Simulation summary

compound	system	functional	remark	result
aqueous-phase association [TeF3(OH)] + HF ⇌ [TeF4(H2O)]	-	ωB97M-V/SMD//B3LYP-D4 with no outer waters	not checked against measurements, and ωB97M-V/SMD's mean absolute error on binding constants is 9.3 log units	log_10 K (25 °C) 0.8; ΔrG° at 25 °C -4.4 kJ/mol
formation of [WO(H3SiO4)(OH)2(H2O)2] and H2O from [WO(OH)3(H2O)2] and H4SiO4 in aqueous solution	ligand, in any protonation state: silicate	LC-ωPBE-D3(BJ)/SMD//B3LYP-D4 with no outer waters	not checked against measurements, and ωB97M-V/SMD's mean absolute error on binding constants is 9.3 log units	log_10 K (25 °C) 2.1